Calculated properties

r²SCAN predicts that iron-57 Mössbauer spectra of iron platinum arsenide (FePtAs₆) (space group C2/m, no. 12) has an isomer shift at Fe nuclei relative to bcc Fe of 0.21 mm/s, a ΔE_Q(Fe) of -0.26 mm/s, a zz component of the Fe electric-field-gradient tensor in its principal axis system of -1.44 ×10²¹ V/m² and a η of the EFG at Fe of 0.79.